Computed values

Q: What does r²SCAN+rVV10 give for an interstitial Ti atom (Ti_{i}) in rhombohedral bismuth selenide?
A: The minimum Ti–Se interatomic distance in charge state +4 is 2.58 angstrom, the minimum Ti–Se interatomic distance in charge state +3 is 2.63 angstrom and the minimum Ti–Se interatomic distance in charge state +2 is 2.68 angstrom.

Q: What does r²SCAN give for the H-Mg pair (H_{i}–Mg_{Hf}) in m-hafnium oxide (net spin 1 μB at charge 0 and 0 μB at charge -1) (remark: one charge is never the lowest (negative U))?
A: The ΔQ in the one-dimensional configuration coordinate diagram (0/-1) is 2.98 amu^½ Å and the largest atom displacement on changing charge state, 0/-1 is 0.23 angstrom.

Q: What does r²SCAN+rVV10//rev-vdW-DF2 give for CHCHCHCCHCH* + O* → CHCHCCHCHC* + OH* on Rh(100) (remark: the same calculation in rev-vdW-DF2 missed its lab check)?
A: The reaction barrier referenced to the separately adsorbed reactants is 0.73 eV.

Task: estimate the HSE06-D3(BJ)//r²SCAN+rVV10 result for the reaction O-Zr(NEtMe)3* + NH2 → O-Zr(NEtMe)2(NMeCHMe)* + NH3 (hydrogen abstraction by a radical; following O-H* + Zr(NEtMe)4 → O-Zr(NEtMe)3* + HNEtMe; the grafted Zr is bonded to one O and one OH of the surface) on α-cristobalite SiO2(101) surface with 4.9 single silanol groups/nm² (1.63 nm² cell).
Answer: calculated E_gap (thin slab, incl. surface states, before reaction) 4.36 eV, vacuum-aligned highest occupied eigenvalue of the initial slab -5.38 eV, vacuum-referenced LUMO level of the slab prior to the reaction -1.03 eV, calculated energy gap of the reacted thin slab including surface states once any gaseous product has left 2.41 eV, post-reaction HOMO level of the slab relative to E_vac (any gaseous by-product removed) -3.62 eV and slab ε_LUMO referenced to the vacuum level (after the step, any evolved gas removed) -1.22 eV

Q: What does optB88-vdW//rev-vdW-DF2 give for Al(CH3CH(CH2)CH3)2Cl adsorbed on Al/Cu-terminated θ-CuAl2(101) (remark: the same calculation in rev-vdW-DF2 missed its lab check)?
A: The chemisorption or physisorption energy (negative if bound) is -1.66 eV and the E_form using solid Al and CH4, HCl and H2 gases as references is 2.11 eV.

Task: estimate the HSE06 + one-dimensional multiphonon theory result for a Ge-for-La substitution (Ge_{La}) in hexagonal lanthanum oxide (net spin 1 μB at charge -2 and 0 μB at charge -3) (remark: one charge is never the lowest (negative U); it has rearranged away from the named sites; such values missed their lab check badly, and real capture can be far faster).
Answer: σn (direct multiphonon, 300 K, q = -2) 6.5e-18 cm², σn (direct multiphonon, 150 K, q = -2) 1.3e-18 cm², σn (direct multiphonon, 450 K, q = -2) 1.2e-17 cm², direct multiphonon electron capture coefficient at 300 K for the defect in charge state -2 7.4e-11 cm³/s and Ea of the electron capture cross section around 300 K, defect initially in charge state -2 0.05 eV

Q: What does HSE give for a Pt-for-Al substitution (Pt_{Al}) in alpha-alumina (charge -2, spin 1/2, about C1 symmetry, nucleus: O with 3 Al at 1.76 to 1.89 Å and 1 Pt at 2.02 Å, 2.02 Å from the atom with the most spin) (remark: this charge is never the stable one)?
A: The ¹⁷O A_iso is -6.65 MHz, the ¹⁷O dipolar hyperfine coupling T (A∥ = a_iso + 2T) is -6.16 MHz, the oxygen-17 quadrupole coupling constant (QCC) is 1.77 MHz, the EFG asymmetry parameter η is 0.18, the integrated spin magnetization in the atom's Voronoi volume is 0.037 electrons and the site-projected net spin of s character (PAW sphere) is 0.001 electrons.

Task: estimate the rev-vdW-DF2 result for SiBr3Cl* dissociation to SiBr2Cl* + Br* over the hexagonal MoSi2(10-11) surface with Si termination (remark: this method missed its lab check; the surface itself rearranges).
Answer: activation energy (Ea) relative to the adsorbed reactant state 0.56 eV and transition-state energy relative to the gas-phase reactant 0.03 eV

Task: estimate the PBEsol on HSE06 geometries result for C on O's site next to Ta on Hf's site in HfZrO4 (Pc) (polar orthorhombic phase, Hf and Zr in alternate (001) planes, charge 0, spin 1/2, on the O site with 2 Hf and 1 Zr at a mean 2.11 Å, about C1 symmetry, nucleus: C with 1 Ta at 1.97 Å, 1 Hf at 2.23 Å and 1 Zr at 2.26 Å, part of the defect and with the most spin) (remark: this charge is never the stable one).
Answer: ¹³C isotropic hyperfine parameter a_iso 31.3 MHz, dipolar part of the ¹³C hyperfine interaction, (A∥ − A_iso)/2 48.4 MHz and integrated spin magnetization in the atom's Voronoi volume 0.609 electrons

Task: estimate the PBEsol on r²SCAN geometries result for Mn migration by the vacancy mechanism in IrAl (Pm-3m) (on Ir's site, paired with a vacancy of Ir) (remark: not checked against measurements; may not be converged with the cell's size).
Answer: solute–vacancy binding energy (positive = attractive) -0.21 eV

Q: What does r²SCAN with HSE06 band edges + a polaron self-interaction correction give for a K-for-Sc substitution (K_{Sc}) in monoclinic ScAl7N8 (Cm) (an ordered alloy) (remark: such peaks were too low in GaN)?
A: The PL band maximum ħω_max for radiative capture of a CBM electron in charge state -1 is 1.82 eV.

Task: estimate the DD-PBE0 result for a-Ga-Zn-O (Ga:Zn = 1:2) containing an H_i defect (28 sampled sites that can trap electrons, Fermi level at the conduction band minimum) (remark: a learned potential made the glass).
Answer: sites stable in the +1 charge state, as a share of all sites 18 %